crystal  symmetry  system  functional  result
La-Cu-Bi compound LaCuBi₂  P4/nmm  (001) face  RPBE  DFT (RPBE) adsorption energy for H* 0.15 eV; energy of adsorption of CH₃ (GGA-RPBE) 0.93 eV; RPBE adsorption energy of H relative to that of CH₃ -0.77 eV
P-doped ZnTe (10^18.25 cm⁻³) grown at 1000 °C with an anion share of 0.45  -  -  VASP (PBEsol with hybrid band edges)  common logarithm of the number of holes per cubic centimeter 18.10; base-10 logarithm of the compensating charge per cubic centimeter 15.36; supersaturation Δμ -0.484 eV
Lu₃HfCN₃  R3m  -  r2SCAN  modulus of rigidity (G) 155 GPa; elastic modulus (E) 367 GPa
sodium hexachlorostannate  R3  -  r²SCAN+rVV10  mean atomic volume 25.5 A^3/atom